pristine rutile SnO2(110) after adsorption of 2.3 HCl/nm², periodic surface cell, 1.29 nm² in area
functional: r²SCAN+rVV10
remark: from a provisional projection; sensitive to the slab's thickness
average ICOHP of the Cl-Sn bonds for added Cl coordinated to 1 Sn: -5.02 eV
ICOBI bond index of the Cl–Sn bonds, averaged over added Cl with Sn coordination number 1: 0.67